Computed values

crystal; symmetry; system; method; remark; result
Ti₆CN₅; P3̄m1, #164; -; DFT-r2SCAN; -; "unit cell dimension a 3.004 Å; c lattice constant 14.72 Å; density 5.331 g cm⁻³; mean distance to the closest neighbouring atom 2.118 Å"
Y4Cu4O4SSe3; P4mm; -; DFT-PBEsol; -; "reciprocal of the direction-averaged inverse hole effective mass 0.575 m0; G_VRH 41.95 GPa; Hill-averaged Young's modulus 109.6 GPa; elastic constant C11 175.1 GPa; elastic constant C12 75.44 GPa"
ZrS2; R-3m; -1.5% biaxial strain in the (0001) plane; vdW-DF2; -; "strain energy E_s 5.195 meV atom⁻¹; average in-plane normal stress (+ tensile, − compressive) -2.246 GPa"
Hf₆O (hafnium oxide); P3̄1m, #162; -; PET-OMAD-S (machine-learned potential); without LO-TO splitting; highest phonon wavenumber at q = 0 (without LO–TO splitting) 395 cm⁻¹
Ca₄BiSeSI; I4̄m2, #119; -; r2SCAN+D4; doubtful: it includes the strain energy of another functional's geometry; mixing energy relative to Ca₄BiSe₂I and Ca₄BiS₂I in the I4/mmm structure -1.728 meV atom⁻¹
W-Au-Ag compound WAu₂Ag; P4/mmm, #123; -; DFT-r2SCAN; -; "bulk resistivity × MFP, basal plane 8.569 10⁻¹⁶ Ω m²; out-of-plane (c-axis) ρλ product 18.30 10⁻¹⁶ Ω m²"
AgCuGa₂S₂Te₂; C2, #5; -; HISS; -; average electron effective mass 0.18 m0
ZnSnBi2; I-42d; -; DFT-r2SCAN; -; formation energy 0.05 eV/atom